First-principles data

Compound & Space group & Case & Functional & Surface energy [J/m2] \\
\hline
Pd$_{2}$Ni$_{3}$(001) surface & C2/m & 10.9 Å slab & EAM (force field) & 1.76 \\